Simulation summary

At the PBEsol level, Ge2HfTiO6 (Fm-3m) (remark: doubtful) shows a mh* (harmonic average over directions) of 1.528 mₑ.
According to PBEsol, GaTlPAs (R3m) (remark: without LO-TO splitting) has a highest Γ-point phonon frequency of 331 cm^-1.
At the SCAN level, Co2OS (R3m) shows a net spin moment of 0.00 μ_B/atom.
At the PET-MAD-S 1.6 (machine-learned potential) level, Ca3PSb (Pmm2) (-0.75% biaxial strain in the (010) plane) shows a softest optical mode frequency at q = 0 (negative if unstable) of 73.04 cm^-1.
At the rSCAN level, C11b MoSi2 shows a density of states N(E) averaged over approximately EF ± 0.2 eV of 0.072 states/eV per atom.
At the PET-OMat-S (machine-learned potential) level, Zn3MgSe2Te2 (P3m1) shows an atomic volume of 27.6 Å³/atom.
According to r2SCAN, Ti2NbHfO8 (Cmm2) has a density of states N(E) averaged over approximately EF ± 0.4 eV of 0.297 states/eV per atom, a spin polarisation of the electronic states near the Fermi level of 69.84 % and a maximum spin magnetic moment on a single atom of 0.404 μ_B.
According to PET-OMat-S (machine-learned potential), AgTiAl2 (P-6m2) has an elastic modulus C44 of 69.90 GPa, a ν (Hill average) of 0.281, a polycrystalline longitudinal sound velocity of 5.891 km s⁻¹, a polycrystalline transverse sound velocity of 3.248 km s⁻¹ and a Debye temperature from elastic constants of 422.1 K.